Calculated properties

volume diffusion of tellurium in rhodium by PBEsol (remark: the same calculation in r2SCAN missed its lab check) -> activation energy including any defect formation 3.51 eV